First-principles data

Formula	Space group	System	Theory	Remark	Result
RbHI2	I4/mcm	-	DFT (PBEsol)	-	θ$_D$ from elastic constants 115.3 K
InGa3Al4As8	C2	-	TASK	-	computed largest eigenvalue gap in the neighborhood of the Fermi level 1.800 eV; computed energy gap between occupied and unoccupied states 1.800 eV
MgZnS2	Pnma	(001) surface, 6.9 Å film	hybrid DFT (HSE06)	-	computed direct band gap 3.825 eV
ScTeI	Pmmn	sheet, 3 layers	HISS	-	ionization potential (IP) 5.92 eV
Ag1 Au1 Cl6 Fr2(100) surface	I4/mmm	3.6 Å film	hybrid DFT (HSE06)	-	conduction band minimum below the vacuum level 4.48 eV
Fe3 Nb3 O11 S1	P1	far pair	DFT (r2SCAN)	not the ground state	maximum local spin moment 4.110 μ_B
Cu5 Sc1 Y4(110) surface	P4/mmm	7.2 Å film	DFT (r2SCAN)	-	surface energy per unit area 1.24 J/m2
Hf1 Ir2 Sc1(110) surface	P4/mmm	4.4 Å film	r2SCAN+SOC	doubtful: it includes the strain energy of another functional's geometry	surface energy per unit area 1.87 J/m2
Sc6MoAs2	P-62m	(10-10) surface, 18.8 Å film	WC	-	work function 2.34 eV
Al11 Cu5	P4mm	Pt$_{\mathrm{Cu}}$ defect (site 2 of 5), 20% Pt	hybrid DFT (HSE06)	-	near-Fermi-level density of states (DOS, window half-width ≈ 0.4 eV) 0.300 states/eV per atom
Be2 P4 Si1 Sn1(100) surface	I-4	13.1 Å film	HISS	-	ionization potential (IP) 5.34 eV
F3 Li2 Rb1(100) surface	I4/mmm	3.9 Å film	hybrid DFT (HSE06)	-	computed direct band gap 7.457 eV